| Crystal | Symmetry | System | Theory | Remark | top zone-centre optical mode [1/cm] | expt. |
|---|---|---|---|---|---|---|
| Cs₂LiRhF₆ | Fm-3m, #225 | - | GGA-PBEsol | without LO-TO splitting | 487 | - |
| USn | R-3m | +2.4% uniaxial strain along [0001], other dimensions held | GGA-PBEsol | without LO-TO splitting | 136 | - |
| AlB5N6 | P3m1 | at 9 GPa | GGA-PBEsol | without LO-TO splitting | 1274 | - |
| Sr₄AgCu₃ | Pmm2, #25 | - | MACE-MPA-0 (machine-learned potential) | without LO-TO splitting | 139 | - |
| HfZrTi2Fe2Ru2 | P-4m2 | - | r²SCAN | without LO-TO splitting | 327 | - |
| rutile tin dioxide | - | - | GGA-PBEsol | without LO-TO splitting | 733 | highest zone-centre phonon 776 cm⁻¹ (rutile, single crystal, B2g, Raman) |
| Ta₂RhNi₈ | C2/m, #12 | - | GGA-PBEsol | without LO-TO splitting | 270 | - |
| Mn₂Co₃GaS₈ | R-3m, #166 | - | GGA-PBEsol | not the ground state; without LO-TO splitting | 367 | - |
| ordered VMn₂Ge₀.₅Si₀.₅ | P4/mmm, #123 | - | GGA-PBEsol | without LO-TO splitting | 374 | - |
| ScCsTe₂O₈ | P-3m1, #164 | - | MACE-MPA-0 (machine-learned potential) | without LO-TO splitting | 852 | - |
| Co₂Nb₃Ge₄ | C2/m, #12 | - | PET-OMat-S (machine-learned potential) | without LO-TO splitting | 322 | - |
| C₂₄H₁₆ | P2₁, #4 | at 4 GPa | CHGNet 0.3.0+D3(BJ) (machine-learned potential) | doubtful: it relaxed to a cell whose proportions differ from the given one's by over 8%; without LO-TO splitting | 3270 | - |